DFT results

According to MN12-SX, MnFeAl$_{2}$ (P4/mmm) has a density of electronic states g(E) within roughly 0.2 eV on either side of the Fermi level of 0.293 states/eV per atom, a spin polarization near the Fermi level of -21.38 % and a maximum local spin moment of 3.262 Bohr magnetons.
At the AM05 level, beta1-Cu$_{3}$Al (Fm$\bar{3}$m) shows a density of electronic states g(E) within roughly 0.2 eV on either side of the Fermi level of 0.265 states/eV per atom and an average electron speed at the Fermi level of 11.80 10⁵ m/s.
At the LAK level, L12 TaCo$_{3}$ (+2.4% biaxial strain in the (111) plane, other dimensions held) shows a density of electronic states g(E) within roughly 0.2 eV on either side of the Fermi level of 0.675 states/eV per atom, an average electron speed at the Fermi level of 2.707 10⁵ m/s, a strain-induced change in total energy of 25.23 meV atom⁻¹ and an average in-plane stress (tensile positive) of 13.02 GPa.
According to HSE06 hybrid DFT, LaRuBN (P4/nmm) has a density of electronic states g(E) within roughly 0.2 eV on either side of the Fermi level of 0.327 states/eV per atom.